{"formula": "CuBr", "sg": "P6_3mc", "case": "on the lattice of CuCl", "experiment": "unstrained CuBr (F-43m): band gap 3.08 eV (direct)", "xc": "PBE+D3(BJ)", "calculated min. direct gap [eV]": 0.687}